Simulation summary

GaAl2N3 (P3m1) / DFT-LDA / hole mass (harmonic mean over directions): 0.722 m_e
SnSiO$_4$ (Pnc2, orthorhombic) / AM05 / hole mass (harmonic mean over directions): 1.874 m_e
Sc$_3$InN$_4$ (I4/mmm, tetragonal) / SCAN / hole mass (harmonic mean over directions): 0.497 m_e
Si3Ge3N8 (Pm) / DFT (PBE) / hole mass (harmonic mean over directions): 1.348 m_e
InGaO$_3$ (R-3, rhombohedral), (0001) plane strained biaxially by +1%, remaining dimensions unchanged / DFT (PBEsol) / hole mass (harmonic mean over directions): 1.925 m_e / energy relative to the unstrained cell: 2.959 meV/atom / mean in-plane stress, positive in tension: 4.592 GPa
Cd$_3$HgZn$_2$S$_6$ (Cm, monoclinic), under uniaxial strain of -1.2% in the [100] direction / r2SCAN meta-GGA / hole mass (harmonic mean over directions): 0.425 m_e / energy relative to the unstrained cell: 0.779 meV/atom / uniaxial stress, positive in tension: -0.766 GPa
YGe$_2$TaO$_6$ (Fm-3m, cubic) / mBJ (remark: doubtful) / hole mass (harmonic mean over directions): 1.832 m_e
TiSi$_2$O$_6$ (C222, orthorhombic), at 4 gigapascals / DFT (PBE) (remark: doubtful) / hole mass (harmonic mean over directions): 2.059 m_e
Ga$_2$Al$_5$P$_2$As$_5$ (R3m, rhombohedral), under uniaxial strain of -4.5% in the [1-100] direction / DFT (PBE) / hole mass (harmonic mean over directions): 0.204 m_e / energy relative to the unstrained cell: 16.32 meV/atom / uniaxial stress, positive in tension: -4.975 GPa
PbBi$_2$SnO$_6$ (R3, rhombohedral), (10-10) plane strained biaxially by +2%, remaining dimensions unchanged / RPBE / hole mass (harmonic mean over directions): 1.365 m_e
Ga$_3$Al$_2$BN$_6$ (Cm, monoclinic), at 6 gigapascals / DFT (PBEsol) / hole mass (harmonic mean over directions): 0.695 m_e
Zn$_3$SSe$_2$ (I-4m2, tetragonal) / optB88-vdW / hole mass (harmonic mean over directions): 0.273 m_e
NbNO (I4$_1$md, tetragonal), at 4 gigapascals / GLLB-SC / hole mass (harmonic mean over directions): 0.651 m_e
KAlTi$_2$O$_6$ (Amm2, orthorhombic), lattice fixed to that of KAlZr$_2$O$_6$ / DFT (PBEsol) (remark: doubtful) / hole mass (harmonic mean over directions): 1.923 m_e
CaZrO$_2$I$_2$ (P4mm, tetragonal), at 2 gigapascals / DFT-LDA (remark: doubtful) / hole mass (harmonic mean over directions): 0.651 m_e
LuYSc2O6 (P4/mmm) / DFT (PBE) (remark: doubtful) / hole mass (harmonic mean over directions): 0.649 m_e
Hf$_3$Si$_5$C$_8$ (P-4, tetragonal) / DFT-LDA / hole mass (harmonic mean over directions): 0.746 m_e
Sn$_3$SiGe$_5$C$_9$ (P31m, trigonal) / GLLB-SC / hole mass (harmonic mean over directions): 0.316 m_e
TiSiO$_4$ (Cmmm, orthorhombic) / LDA+U / hole mass (harmonic mean over directions): 1.641 m_e / shear modulus (Hill average): 156.2 GPa / Young's modulus (Hill average): 394.4 GPa
Li$_2$CdSnS$_4$ (Pmn2$_1$, orthorhombic), +3% (010) biaxial strain / DFT (PBEsol) / hole mass (harmonic mean over directions): 0.633 m_e
SiC (P6$_3$/mmc, hexagonal) / r2SCAN meta-GGA / hole mass (harmonic mean over directions): 0.556 m_e [experiment: SiC (4H, P63mc): hole mass 1 m_e (300 K)]
SiGe$_2$N$_4$ (P2$_1$/m, monoclinic) / MS2 (remark: doubtful) / hole mass (harmonic mean over directions): 1.401 m_e
BaCaTi$_2$O$_6$ (Fm-3m, cubic) / rSCAN (remark: doubtful) / hole mass (harmonic mean over directions): 1.181 m_e
HfO$_2$ (C2/m, monoclinic), -1.6% (100) biaxial strain / DFT (PBE) (remark: doubtful) / hole mass (harmonic mean over directions): 3.437 m_e
In$_2$Ga$_2$AlP$_5$ (R3m, rhombohedral), at 1 gigapascals / PBE+D3(BJ) / hole mass (harmonic mean over directions): 0.223 m_e
Al$_3$InN$_4$ (Cm, monoclinic), under uniaxial strain of +1.5% in the [010] direction / r2SCAN meta-GGA (remark: doubtful) / hole mass (harmonic mean over directions): 1.472 m_e
BN (Fmm2, orthorhombic), under uniaxial strain of -2.4% in the [100] direction / GFN1-xTB (tight binding) (remark: doubtful) / hole mass (harmonic mean over directions): 1.328 m_e
LaGaSc2O6 (R3), -3.6% biaxial strain in the (10-10) plane / vdW-DF-cx / hole mass (harmonic mean over directions): 1.721 m_e
B$_2$AsSb (R3m, rhombohedral) / r2SCAN meta-GGA / hole mass (harmonic mean over directions): 0.210 m_e
Y$_2$Sc$_3$In$_2$N$_7$ (R3m, rhombohedral), +0.5% (0001) biaxial strain / DFT (PBEsol) / hole mass (harmonic mean over directions): 0.423 m_e / energy relative to the unstrained cell: 0.727 meV/atom / mean in-plane stress, positive in tension: 2.057 GPa
WMo3S4Se4 (P3m1), +2% biaxial strain in the (0001) plane, other dimensions held / GFN1-xTB (tight binding) (remark: doubtful: it relaxed to a cell whose proportions differ from the given one's by over 8%) / hole mass (harmonic mean over directions): 1.224 m_e / energy relative to the unstrained cell: 8.221 meV/atom / mean in-plane stress, positive in tension: 3.422 GPa
cubic AlLaO$_3$, under uniaxial strain of +1% in the [110] direction / r2SCAN+D3(BJ)-ATM+SOC (remark: doubtful) / hole mass (harmonic mean over directions): 0.960 m_e